DFT results

tetragonal ZnGeP2 (zinc germanium phosphide) (P-4m2) (ε_biax = +2% in the (001) plane) was studied in DFT-r2SCAN, where its energy difference ΔE with respect to the unstrained lattice equals 6.791 meV/atom and its ⟨σ_∥⟩ (tension positive) equals 2.715 GPa. stannite copper cadmium tin sulfide (+2.4% axial strain in the [100] direction) was studied in DFT-r2SCAN, where its energy difference ΔE with respect to the unstrained lattice equals 1.635 meV/atom and its tension-positive uniaxial stress equals 1.063 GPa.